Within VASP (HSE06 single points, Freysoldt), HfO2:Nb (5 nm, uncomplexed Nb) on SiO2 (4.4 nm) is found to have an EB of 0.000 eV, a memory window (MW) of 2.33 V and a base-10 logarithm of the erase time t_erase in s of -0.153.